According to ωB97M-V/SMD//B3LYP-D4, the second intermediate in the aqueous cleavage of the Si-Ge bond of SiH2(OH)-Ge(GeH3)3 (a cluster model of SiGe) by F⁻ (3 further explicit waters, etchant at 1 mol/L, associative path; at this point: with the bond broken and a new group on the center) has an IAO partial charge of the central Si of 1.44 e, an IAO charge on the leaving Ge of -0.43 e and a Wiberg bond index of the newly formed Si–F bond of 0.60.

At the ωB97M-V/SMD//B3LYP-D4 level, the third transition state in the aqueous cleavage of the Si-C bond of Si(OH)3-C(SiH3)3 (a cluster model of SiC or SiCO) by HF (3 further explicit waters, etchant at 1 mol/L, associative path; at this point: 3 H transfers) shows an IAO partial charge of the central Si of 2.01 e and an IAO charge on the leaving C of -1.52 e.

According to ωB97M-V/SMD//B3LYP-D4, the third transition state in the aqueous cleavage of the Si-H bond of Si(GeH3)(OH)2-H (a cluster model of SiGe) by F⁻ (3 further explicit waters, etchant at 1 mol/L, associative path; at this point: H transfer) has an IAO partial charge of the central Si of 1.61 e and an IAO charge on the leaving H of -0.60 e.

At the ωB97M-V/SMD//B3LYP-D4 level, the second intermediate in the aqueous cleavage of the Si-Ge bond of Si(GeH3)2F-GeH3 (a cluster model of SiGe) by F⁻ (3 further explicit waters, etchant at 1 mol/L, associative path; at this point: with the bond broken and a new group on the center) shows an IAO partial charge of the central Si of 1.20 e and an IAO charge on the leaving Ge of -0.39 e.

According to ωB97M-V/SMD//B3LYP-D4, the second intermediate in the aqueous cleavage of the Si-Si bond of Si(OH)3-SiH3 (a cluster model of silicon) by OH⁻ (no further explicit waters, etchant at 1 mol/L, associative path; at this point: with the bond broken and a new group on the center) has an IAO partial charge of the central Si of 1.95 e and an IAO charge on the leaving Si of -0.29 e.

According to ωB97M-V/SMD//B3LYP-D4, the second transition state for hydrolysis of the Si–Sn bond in the SiGeSn cluster model SiH2(OH)-SnH3 in water (3 further explicit waters, in pure water, direct path with no adduct; at this point: H transfer) has an IAO partial charge of the central Si of 1.39 e and an IAO charge on the leaving Sn of 0.14 e.

At the ωB97M-V/SMD//B3LYP-D4 level, the second intermediate in the aqueous cleavage of the Si-H bond of Si(GeH3)(OH)2-H (a cluster model of SiGe) by F⁻ (3 further explicit waters, etchant at 1 mol/L, associative path; at this point: with the bond broken and a new group on the center) shows an IAO partial charge of the central Si of 1.61 e, an IAO charge on the leaving H of -0.51 e and a Wiberg bond index of the newly formed Si–F bond of 0.59.

According to ωB97M-V/SMD//B3LYP-D4, the third intermediate in the aqueous cleavage of the Si-Sn bond of SiF3-SnH3 (a cluster model of SiGeSn) by F⁻ (3 further explicit waters, etchant at 1 mol/L, associative path; at this point: with the bond broken and a new group on the center) has an IAO partial charge of the central Si of 2.09 e, an IAO charge on the leaving Sn of -0.14 e and a Wiberg bond index of the newly formed Si–O bond of 0.59.

According to ωB97M-V/SMD//B3LYP-D4, the second intermediate in the aqueous cleavage of the Si-Si bond of Si(SiH3)2(OH)-SiH3 (a cluster model of silicon) by NH2O⁻ (3 further explicit waters, etchant at 1 mol/L, associative path; at this point: with the bond broken and a new group on the center) has an IAO partial charge of the central Si of 1.01 e and an IAO charge on the leaving Si of -0.23 e.

At the ωB97M-V/SMD//B3LYP-D4 level, the second intermediate in the aqueous cleavage of the Si-Si bond of SiH(OH)-Si on an edge of a ten-atom cage cut from silicon and capped with H, as on a (100) face (a cluster model of silicon) by OH⁻ (3 further explicit waters, etchant at 1 mol/L, associative path; at this point: with the bond broken and a new group on the center) shows an IAO partial charge of the central Si of 1.25 e and an IAO charge on the leaving Si of -0.42 e.

According to ωB97M-V/SMD//B3LYP-D4, the second intermediate in the aqueous cleavage of the Si-Si bond of SiH2(OH)-Si(OH)3 (a cluster model of silicon) by OH⁻ (3 further explicit waters, etchant at 1 mol/L, associative path; at this point: with the bond broken and a new group on the center) has an IAO partial charge of the central Si of 1.35 e and an IAO charge on the leaving Si of 0.97 e.

According to ωB97M-V/SMD//B3LYP-D4, the second intermediate in the aqueous cleavage of the Si-Si bond of Si(OH)2F-SiH3 (a cluster model of silicon) by OH⁻ (3 further explicit waters, etchant at 1 mol/L, associative path; at this point: with the bond broken and a new group on the center) has an IAO partial charge of the central Si of 1.98 e and an IAO charge on the leaving Si of -0.23 e.

At the ωB97M-V/SMD//B3LYP-D4 level, the second intermediate in the aqueous cleavage of the Si-Si bond of Si(GeH3)2(OH)-SiH3 (a cluster model of SiGe) by HF2⁻ (3 further explicit waters, etchant at 1 mol/L, associative path; at this point: with the bond broken and a new group on the center) shows an IAO partial charge of the central Si of 1.17 e, an IAO charge on the leaving Si of -0.21 e and a Wiberg bond index of the newly formed Si–F bond of 0.58.

According to ωB97M-V/SMD//B3LYP-D4, the second transition state in the aqueous cleavage of the Si-Si bond of SiH(OH)-SiH2 in the ring SiH(OH)(SiH2)4 (a cluster model of amorphous silicon) by water (3 further explicit waters, in pure water, direct path with no adduct; at this point: 2 H transfers) has an IAO partial charge of the central Si of 1.23 e and an IAO charge on the leaving Si of -0.16 e.

At the ωB97M-V/SMD//B3LYP-D4 level, the second intermediate in the aqueous cleavage of the Si-Ge bond of Si(OH)3-GeH3 (a cluster model of SiGe) by F⁻ (3 further explicit waters, etchant at 1 mol/L, associative path; at this point: with the bond broken and a new group on the center) shows an IAO partial charge of the central Si of 1.99 e, an IAO charge on the leaving Ge of -0.38 e and a Wiberg bond index of the newly formed Si–F bond of 0.62.

At the ωB97M-V/SMD//B3LYP-D4 level, the third transition state in the aqueous cleavage of the Si-Si bond of Si(SiH3)(OH)2-SiH3 (a cluster model of silicon) by F⁻ with NH4⁺ (3 further explicit waters, etchant at 1 mol/L, its parts already together, associative path; at this point: H transfer) shows an IAO partial charge of the central Si of 1.57 e and an IAO charge on the leaving Si of -0.08 e.

At the ωB97M-V/SMD//B3LYP-D4 level, the second saddle point on the path by which water, aided by HF, cleaves the Si–Ge bond of the SiGe model compound Si(GeH3)(OH)2-GeH3 in aqueous solution (3 further explicit waters, etchant at 1 mol/L, direct path with no adduct; at this point: 2 H transfers) shows an IAO partial charge of the central Si of 1.56 e and an IAO charge on the leaving Ge of -0.18 e.

At the ωB97M-V/SMD//B3LYP-D4 level, the second intermediate in the aqueous cleavage of the Si-Si bond of Si(OH)3-SiH3 (a cluster model of silicon) by HO2⁻ (keeping its O-O bond) (3 further explicit waters, etchant at 1 mol/L, associative path; at this point: with the bond broken and a new group on the center) shows an IAO partial charge of the central Si of 1.94 e and an IAO charge on the leaving Si of -0.27 e.

At the ωB97M-V/SMD//B3LYP-D4 level, the second intermediate in the aqueous cleavage of the Si-Ge bond of Si(GeH3)(OH)2-GeH3 (a cluster model of SiGe) by water (helped by NH3) (3 further explicit waters, etchant at 1 mol/L, associative path; at this point: with the bond broken and a new group on the center) shows an IAO partial charge of the central Si of 1.55 e and an IAO charge on the leaving Ge of -0.38 e.

At the ωB97M-V/SMD//B3LYP-D4 level, the second intermediate in the aqueous cleavage of the Si-Ge bond of Si(GeH3)2F-GeH3 (a cluster model of SiGe) by water (3 further explicit waters, in pure water, associative path; at this point: with the bond broken and a new group on the center) shows an IAO partial charge of the central Si of 1.17 e, an IAO charge on the leaving Ge of -0.32 e and a Wiberg bond index of the newly formed Si–O bond of 0.78.

At the ωB97M-V/SMD//B3LYP-D4 level, the intermediate in the aqueous cleavage of the Si-Si bond of Si(SiH3)(OH)2-SiH3 (a cluster model of silicon) by water (helped by H3PO4) (3 further explicit waters, etchant at 1 mol/L, direct path with no adduct; at this point: with the bond broken and a new group on the center) shows an IAO partial charge of the central Si of 1.53 e and an IAO charge on the leaving Si of -0.21 e.

At the ωB97M-V/SMD//B3LYP-D4 level, the second intermediate in the aqueous cleavage of the Si-Si bond of SiH3-SiH3 (a cluster model of silicon) by F⁻ with NH4⁺ (3 further explicit waters, etchant at 1 mol/L, its parts already together, associative path; at this point: with the bond broken and a new group on the center) shows an IAO partial charge of the central Si of 1.06 e, an IAO charge on the leaving Si of -0.29 e and a Wiberg bond index of the newly formed Si–F bond of 0.55.

According to ωB97M-V/SMD//B3LYP-D4, the second intermediate in the aqueous cleavage of the Si-Si bond of SiH2(OH)-SiH2OH (a cluster model of silicon) by HF2⁻ (3 further explicit waters, etchant at 1 mol/L, associative path; at this point: with the bond broken and a new group on the center) has an IAO partial charge of the central Si of 1.43 e, an IAO charge on the leaving Si of 0.25 e and a Wiberg bond index of the newly formed Si–F bond of 0.60.

According to ωB97M-V/SMD//B3LYP-D4, the second intermediate in the aqueous cleavage of the Si-H bond of Si(OH)3-H by F⁻ (3 further explicit waters, etchant at 1 mol/L, associative path; at this point: with the bond broken and a new group on the center) has an IAO partial charge of the central Si of 1.98 e, an IAO charge on the leaving H of -0.52 e and a Wiberg bond index of the newly formed Si–F bond of 0.60.

At the ωB97M-V/SMD//B3LYP-D4 level, the third transition state in the aqueous cleavage of the Si-Ge bond of SiH(GeH3)F-GeH3 (a cluster model of SiGe) by water (3 further explicit waters, in pure water, associative path; at this point: H transfer) shows an IAO partial charge of the central Si of 1.30 e and an IAO charge on the leaving Ge of -0.18 e.

At the ωB97M-V/SMD//B3LYP-D4 level, the third intermediate in the aqueous cleavage of the Si-Ge bond of SiH(GeH3)2-GeH3 (a cluster model of SiGe) by HF2⁻ (3 further explicit waters, etchant at 1 mol/L, associative path; at this point: with the bond broken and a new group on the center) shows an IAO partial charge of the central Si of 0.89 e and an IAO charge on the leaving Ge of -0.38 e.

According to ωB97M-V/SMD//B3LYP-D4, the second intermediate in the aqueous cleavage of the Si-Si bond of SiH(SiH3)2-SiH3 (a cluster model of silicon) by F⁻ with NH4⁺ (3 further explicit waters, etchant at 1 mol/L, its parts already together, associative path; at this point: with the bond broken and a new group on the center) has an IAO partial charge of the central Si of 0.72 e and an IAO charge on the leaving Si of -0.29 e.

According to ωB97M-V/SMD//B3LYP-D4, the third transition state in the aqueous cleavage of the Si-Si bond of SiH-Si across the dimer of a nine-atom cage cut from Si(100) and capped with H (a cluster model of silicon) by HF2⁻ (3 further explicit waters, etchant at 1 mol/L, associative path; at this point: H transfer) has an IAO partial charge of the central Si of 0.72 e and an IAO charge on the leaving Si of -0.21 e.

At the ωB97M-V/SMD//B3LYP-D4 level, the 2nd intermediate of Si-Ge scission in SiGe wet etching (etchant HF, water solvent, cluster model SiH2(OH)-GeH3) (3 further explicit waters, etchant at 1 mol/L, associative path; at this point: with the bond broken and a new group on the center) shows an IAO partial charge of the central Si of 1.45 e, an IAO charge on the leaving Ge of -0.32 e and a Wiberg bond index of the newly formed Si–F bond of 0.61.

At the ωB97M-V/SMD//B3LYP-D4 level, the second intermediate in the aqueous cleavage of the Si-Si bond of Si(SiH3)F2-SiH3 (a cluster model of silicon) by water (helped by HF) (3 further explicit waters, etchant at 1 mol/L, associative path; at this point: with the bond broken and a new group on the center) shows an IAO partial charge of the central Si of 1.61 e, an IAO charge on the leaving Si of -0.17 e and a Wiberg bond index of the newly formed Si–O bond of 0.81.

According to ωB97M-V/SMD//B3LYP-D4, the third intermediate in the aqueous cleavage of the Si-Si bond of SiH(OSiH3)2-SiH3 (a cluster model of silicon's native oxide) by F⁻ (3 further explicit waters, etchant at 1 mol/L, associative path; at this point: with the bond broken and a new group on the center) has an IAO partial charge of the central Si of 1.68 e, an IAO charge on the leaving Si of -0.29 e and a Wiberg bond index of the newly formed Si–F bond of 0.53.

At the ωB97M-V/SMD//B3LYP-D4 level, the second transition state for hydrolysis of the Si–Ge bond in the SiGe cluster model SiH3-GeH3 in water (3 further explicit waters, in pure water, direct path with no adduct; at this point: 2 H transfers) shows an IAO partial charge of the central Si of 1.01 e and an IAO charge on the leaving Ge of -0.11 e.